1. wurtzite AlN with 33.3% Dy on the cation sublattice, stress-free, Al$_{32}$Dy$_{16}$N$_{48}$ SQS supercell, one configuration: r2SCAN+rVV10 (remark: this method missed its lab check) basal-plane high-frequency permittivity ε$_∞$,11, 3 ∥ c 5.27, out-of-plane optical dielectric constant (parallel to c) 5.35
2. RP Ba$_2$ZrO$_4$, (001) epilayer, in-plane strain -2%, space group I4/mmm, Ruddlesden-Popper prototype axes a ≤ b, monodomain, strain clamped, T = 0 K: PBEsol (remark: not checked against measurements; its symmetry isn't settled) relative permittivity normal to the film between −1 and +1 MV/cm 24.5, out-of-plane polarization change ΔP$_⊥$ under an applied field of 1 MV/cm 2.08 μC/cm², stored energy density at an out-of-plane field of 1 MV/cm 1.04 J/cm³
3. non-crystalline Al$_2$O$_3$ with 7.2 surface OH groups per square nanometer, reaction O-H* + MoOCl4 → O-MoOCl3* + HCl at a full inhibitor layer of ethanol (bound by EtOH + OH* → C2H5O* + H2O; 5.4 per nm²), cell footprint 1.11 nm²: rev-vdW-DF2//r2SCAN+rVV10 (remark: not checked against measurements; one patch of a glass that a learned potential made; the separated products may be too high; the slab has a lower form) energy of the separated products relative to the separated reactants -0.24 eV
4. β-silicon nitride, Ge substitutional on Si (Ge$_\text{Si}$), charge -1, spin 1/2, about Cs symmetry, nucleus: Ge with 4 N at 1.88 to 1.92 Å, part of the defect and with the most spin: PBEsol on HSE06 geometries (remark: this charge is never the stable one) ⁷³Ge quadrupolar coupling constant -19.9 MHz, N↑ − N↓ in the atom's Voronoi cell 0.302 electrons
5. elementary step CH$_3$NC* + * → CH$_2$NC* + H* on Mo$_5$Si$_3$(110) with Si termination: rev-vdW-DF2 (remark: not checked against measurements) ΔE$_{rxn}$ (species adsorbed separately) 0.05 eV
6. cubic hafnium carbide (HfC) (Fm$\bar{3}$m, no. 225), bound H–vacancy pair, with the vacancy on the Hf site,, H adjacent to 5 Hf, with C of the host shifted off the regular lattice sites: r2SCAN Bader charge on H -0.69 e, hydrogen atomic volume V from Bader partitioning 8.4 Å³
7. clean monoclinic HfO$_2$($\bar{1}$11) slab, C atom (bonded to 2 H, C and Ga, and to Hf of the surface) of intact adsorbed GaEt3, surface concentration Γ = 0.76 nm⁻²: r2SCAN ΔSCF on r2SCAN+rVV10 geometries (remark: its lab check passed, but had no case like this) C 1s XPS binding energy referred to the vacuum level of the surface before adsorption and calibrated to a single measured peak 288.74 eV
8. tetragonal (P42/nmc) ZrO2 with La on 6.25% of the cation sites and H on 3.12% of the anion sites, stress-free, one quasi-random Zr30La2O62H2 cell: PBEsol (remark: not checked against measurements) smallest pseudocubic lattice constant 5.099 Å, b$_{pc}$ (a$_{pc}$ ≤ b$_{pc}$ ≤ c$_{pc}$) 5.113 Å, longest pseudocubic lattice parameter 5.198 Å